First-principles data

r²SCAN run on InZr₂SiN₅ [No. 8] finished: density = 5.91 g/cm³, energy above competing phases = 60 meV/atom, cohesive energy = 5.94 eV/atom
r2SCAN+U run on Mg₅VO₆ [No. 12] finished: density = 3.94 g/cm³, energy above competing phases = 0 meV/atom
r2SCAN+rVV10 run on Mn₃CoP₃ [No. 36] finished: density = 5.83 g/cm³, energy above competing phases = 36 meV/atom, cohesive energy = 4.31 eV/atom, states at Fermi level = 0.38 per eV per atom
r²SCAN run on ThMgFe₈B₂ [No. 191] finished: density = 7.64 g/cm³, energy above competing phases = 67 meV/atom, cohesive energy = 4.86 eV/atom, states at Fermi level = 0.50 per eV per atom
r²SCAN run on Ca₂TaCrC₂N₂ [No. 194] finished: density = 6.38 g/cm³, energy above competing phases = 121 meV/atom, cohesive energy = 5.79 eV/atom, states at Fermi level = 0.28 per eV per atom
r²SCAN run on Sr₂GaRu₂VO₁₀ [No. 1] finished: density = 5.25 g/cm³, cohesive energy = 5.45 eV/atom
r²SCAN run on SrSn2Se5 [C2/c], no spin finished: density = 5.21 g/cm³, cohesive energy = 3.48 eV/atom
r²SCAN run on ZnO₂ [No. 205] finished: density = 5.59 g/cm³, cohesive energy = 3.27 eV/atom [observed: density 5.5 g/cm³ (298 K)]
r²SCAN run on ordered Ba₁.₅Sr₀.₅ZnIrO₆ [No. 224] finished: density = 7.68 g/cm³, energy above competing phases = 5 meV/atom, cohesive energy = 4.96 eV/atom
r2SCAN+rVV10 run on SbAsSe₄ [No. 1] finished: density = 5.17 g/cm³, energy above competing phases = 21 meV/atom, cohesive energy = 2.93 eV/atom
r²SCAN run on Ni₂NbSi [No. 139] finished: density = 7.58 g/cm³, energy above competing phases = 237 meV/atom, cohesive energy = 5.50 eV/atom, states at Fermi level = 0.59 per eV per atom
r2SCAN+rVV10 run on NaBi₂SbO₆ [No. 60] finished: density = 7.30 g/cm³, cohesive energy = 4.20 eV/atom